Calculated properties

Compound	Space group	System	Theory	Remark	Surface energy γ [J/m²]
CoPtGeSi(010) slab	Pmc21	film 6.0 angstroms in thickness	MACE-MPA-0 (machine-learned potential)	-	1.52
Ga2Al2P3As(11-20) slab	R3m	film 7.9 angstroms in thickness	PET-OMat-S (machine-learned potential)	-	0.75
B1 barium oxide(110) slab	-	film 11.9 angstroms in thickness	SevenNet-l3i5 (machine-learned potential)	-	0.66
CuPt-ordered In0.5Ga0.5P(11-20) slab	R3m	film 4.1 angstroms in thickness	PET-MAD-S 1.6 (machine-learned potential)	-	0.60
RuNi(11-20) slab	R-3m	film 6.5 angstroms in thickness	GGA-PBEsol	-	2.91
PbBi	Fm-3m	(001) surface, 9.6 Å film	LDA	doubtful: it includes the strain energy of another functional's geometry	0.40
Na2PdC2	P-3m1	(11-20) surface, 8.9 Å film	GGA-PBEsol	-	0.44
ordered InTe0.5S0.5(100) slab	Pmn21	film 4.2 angstroms in thickness	RPBE	doubtful: it includes the strain energy of another functional's geometry	-0.10